Computed values

vdW-DF2 run on dimethylaluminum chloride on clean Ru(0001), adsorbed without dissociation, 0.99/nm² (remark: at best metastable, as a reacted form is lower in r2SCAN+rVV10) finished: min. d(Cl–Ru), adsorbate Cl to surface Ru = 2.57 Å